Simulation summary

Q: What does r2SCAN give for Hf2TiPd3 (Cmmm)?
A: The average atomic basin volume of hafnium from Bader analysis is 13.7 Å3, the average atomic basin volume of titanium from Bader analysis is 12.6 Å3 and the average atomic basin volume of palladium from Bader analysis is 21.8 Å3.

Q: What does r2SCAN give for NiCu3Al2 (Cmmm, No. 65)?
A: The real dielectric function ε_1(633 nm) is -0.47 and the Im(ε) at 633 nm is 11.